Simulation summary

At the hybrid DFT (HSE06) level, the point defect Va_Al in theta-Al2O3 (charge -2, spin 1/2, on the Al site with 4 O at a mean 1.77 Å, about Cs symmetry, nucleus: Al with 4 O at 1.75 to 1.80 Å, 3.13 Å from the atom with the most spin, mean of 2 alike) (remark: the isotropic part lacks core polarization) shows a ²⁷Al Fermi contact coupling A_iso of -1.12 MHz and a b(²⁷Al) = (A_∥ − A_iso)/2 of 0.57 MHz.
According to DD-PBE0 on HSE06 geometries, P on Al's site in wurtzite AlN (P63mc) (charge -3, spin 1/2, about C1 symmetry, nucleus: Al with 4 N at 1.82 to 1.89 Å, 3.13 Å from the atom with the most spin) (remark: this charge is never the stable one; the isotropic part lacks core polarization) has a ²⁷Al Fermi contact coupling A_iso of 41.9 MHz and a b(²⁷Al) = (A_∥ − A_iso)/2 of 2.60 MHz.